{"compound": "p(2×2) asymmetric-dimer phase of clean Si0.5Ge0.5(100)", "system": "surface Ge atom (bonded to 2 Si and Ge, and to Si of the adsorbate; 0.5 Å below the adsorbate-free surface's top heavy atom) beside reacted SiH2I2 (split into H2ISi (on Ge and Si) and I (on Si)), surface coverage 0.82 nm⁻²", "method": "r2SCAN+rVV10", "remark": "one random arrangement of the alloy; other products may be lower", "shortest Ge–Si bond [Å]": 2.40, "longest Ge–Si bond length [Å]": 2.47, "Ge–Ge bond length [Å]": 2.46, "bond length between surface Ge and adsorbate Si [Å]": 2.38}